| compound | space group | case | method | remark | result |
|---|---|---|---|---|---|
| PtSe3TeTi | P3m1 | H_i (q = 0), 24-atom cell | optB86b-vdW | - | density of states N(E) averaged over approximately EF ± 0.4 eV 0.519 states/eV per atom |
| CuHf4Pd | Cmmm | Va_Cu (q = 0), 36-atom cell | optPBE-vdW | - | density of states N(E) averaged over approximately EF ± 0.4 eV 0.664 states/eV per atom |
| AgPdY2 | P4/mmm | Pd_Y (q = 0), 32-atom cell | GGA-PBEsol | - | density of states N(E) averaged over approximately EF ± 0.4 eV 0.678 states/eV per atom |
| TiRhCo4 | F-43m | - | r²SCAN | doubtful | density of states N(E) averaged over approximately EF ± 0.4 eV 1.003 states/eV per atom; DOS spin polarization near EF -58.33 %; maximum local spin moment 1.814 μB |